Simulation summary

When MnReIr8 (space group No. 83) is calculated with WC, the density of electronic states g(E) within roughly 0.4 eV on either side of the Fermi level is 0.896 states/eV per atom, the spin polarization ratio near the Fermi energy is -0.95 % and the largest local magnetic moment (spin contribution) is 2.808 μ_B.
When Rh2P2SeS (space group No. 4) is calculated with AM05 (remark: doubtful), the electron effective mass is 1.09 m₀.
We ran HISS on K2NaCrF6(110) surface (space group No. 225) (8.8 Å thick film) and found that its largest local magnetic moment (spin contribution) is 2.583 μ_B.
When Pd3AuSn(001) surface (space group No. 15) (6.9 Å thick film) is calculated with PBEsol, the density of electronic states g(E) within roughly 0.2 eV on either side of the Fermi level is 0.490 states/eV per atom.
When the (100) surface of Cs2NiBr5 (space group I4mm) (7.5 Å film) is calculated with r2SCAN+rVV10, the largest local magnetic moment (spin contribution) is 0.897 μ_B.
When a Cs_{Ba} center in Ruddlesden-Popper Ba2ZrO4 (substituted fraction x = 1/10) is calculated with HSE12 (remark: doubtful), the net spin magnetisation per cell is 1 μ_B.
When NiPd3Si4 (space group No. 107) is calculated with PBEsol, the formation energy per atom is -0.5 eV atom⁻¹.
When B2 MnPd (space group Pm-3m) is calculated with HSE06, the density of electronic states g(E) within roughly 0.4 eV on either side of the Fermi level is 0.367 states/eV per atom and the largest local magnetic moment (spin contribution) is 4.412 μ_B. When MnPd (CuAuI type, P4/mmm) is measured, the ordered moment is 4.4 μB (for Mn, 298 K, neutron diffraction).